Compound  Symmetry  Method  Result
Hf₂VAl₃  R3̄m, rhombohedral  PBEsol  mean atomic volume 16.9 Å³ per atom
cubic zinc sulphide  -  r²SCAN+U, scaled to measurement  Mn²⁺ emission energy (r2SCAN+U) 2.21 eV